crystal, symmetry, case, theory, remark, result, expt.
BaCu₂In, R3̄m, "Va_Ba⁰, 32-atom simulation cell, with respect to the elemental phases", DFT (PBEsol), -, formation energy 2.55 eV, -
Ba₂PbF₆, Immm, "(001)-oriented surface, film thickness 12.8 Å", r2SCAN+rVV10, -, surface energy 0.61 J/m2, -
Zn3CdGa2N2O4, P1, -, DFT (PBEsol), -, hole mass (harmonic mean over directions) 0.439 m_e; energy of mixing from Zn2GaNO2 and Cd2GaNO2 in the Cmc21 structure 8.020 meV/atom, -
copper iron tin sulfide, I4̄2m, "(100)-oriented surface, film thickness 5.4 Å", DFT-LDA, not the ground state, surface energy 0.95 J/m2, -
CsKSeF₆, P312, "Seᵢ⁰, 27-atom simulation cell, with respect to the elemental phases", HSE06 hybrid DFT, doubtful: it includes the strain energy of another functional's geometry, formation energy 2.78 eV, -
Sc₄CNSe₂, P2/m, "Ta_Sc (next to 2 C and 1 N), 1 out of 16", HSE06 hybrid DFT, -, substitution energy 1.57 eV, -
In2Al4P5Sb, P3m1, "neutral Al vacancy (site 4 of 4), 36-atom cell, from the pure elements", r2SCAN meta-GGA, -, formation energy 4.70 eV, -
La₃Mn₂Sb₃O₁₄, R3̄m, "Bi_Sb, 1 out of 6", HISS, -, calculated widest gap near the Fermi level 2.586 eV; calculated gap between filled and empty levels 2.586 eV; net spin moment of the cell 18 μB; largest spin moment on one atom 4.489 μB, -
Sc₃PdNi₂, P4/mmm, "(101)-oriented surface, film thickness 12.0 Å", HSE06 hybrid DFT, doubtful: it includes the strain energy of another functional's geometry, surface energy 1.74 J/m2, -
In₂Al₅P₃Sb₄, R3m, "S_P (next to 1 Al and 3 In), doped with 11.1% sulfur", r2SCAN meta-GGA, -, lattice constant a 4.252 Å; lattice constant c 72.68 Å; mean distance from the doped site to its 4 nearest neighbours 2.609 Å; change in volume per atom 0.561 %, -
Mg₂MnI₄Br₂, C2/m, -, DFT-LDA, doubtful: it includes the strain energy of another functional's geometry, energy of mixing from Mg2MnI6 and Mg2MnBr6 in the P-31m structure 7.514 meV/atom, -
Nb₃Ru, Immm, -, DFT (PBEsol), -, density of states within about 0.2 eV of the Fermi level 0.613 states/eV per atom; mean Fermi velocity 5.412 10⁵ m/s, -
Ga₇AlAs₈, Cm, "As_Ga⁰ (site 3 of 7), 48-atom simulation cell, with respect to the elemental phases", r2SCAN meta-GGA, doubtful: it includes the strain energy of another functional's geometry, formation energy 2.51 eV, -
Hg₅SeTe₄, Cm, "(010)-oriented surface, film thickness 9.1 Å", SevenNet-0+D3(BJ) (machine-learned potential), "doubtful: the cells may differ in a second way, such as a distortion that only some of them made, so their differences needn't come from the stated change", surface energy 0.21 J/m2, -
Nb₃MoS₇Se, R3m, "Va_Nb⁰ (site 3 of 3), supercell of 36 atoms", HISS, -, density of states within about 0.4 eV of the Fermi level 0.398 states/eV per atom, -
La₄Po₃Te, Pm3̄m, -, rev-vdW-DF2, -, formation energy -1.32 eV/atom, -
cadmium(II) oxide, I4/mcm, "(100)-oriented surface, film thickness 7.6 Å", HSE06 hybrid DFT, -, calculated band gap 1.36 eV, "CdO (Fm-3m): optical gap = 2.29 eV (polycrystal, direct, Burstein-shifted, electron concentration 0.9 to 1.6e20 cm-3, photocurrent quantum yield spectra)"
Mo₄Ge₃Si₅, P4mm, "Nb_Mo (site 4 of 4), 1 out of 16", OFR2, -, density of states within about 0.4 eV of the Fermi level 0.197 states/eV per atom, -
Sr3Ag9Zn2, Immm, "Ca substituting for Sr (16-fold site), 11.1% Ca", DFT (PBEsol), -, density of states within about 0.4 eV of the Fermi level 0.381 states/eV per atom, -
Ru₃Ir₂Co₅, P3m1, -, PBEsol+DMFT, -, largest lasting moment of a d shell in the paramagnet 0.875 μB; largest instantaneous moment of a d shell 1.649 μB, -
AgAsS, Pnma, "(001)-oriented surface, film thickness 5.9 Å", r2SCAN meta-GGA, doubtful, work function 4.62 eV, -
MgZnGa4O8, C2/m, "neutral O vacancy (next to 3 Ga and 1 Zn), 28-atom cell, from the pure elements", r2SCAN+rVV10, -, formation energy 5.22 eV, -
Zr₃GeSi, C2/m, "Sb_Si, 1 out of 6", rev-vdW-DF2, -, density of states within about 0.4 eV of the Fermi level 0.708 states/eV per atom, -
In₂PAs, Pmn2₁, "(100)-oriented surface, film thickness 10.6 Å", DFT-LDA, -, electron affinity 4.37 eV, -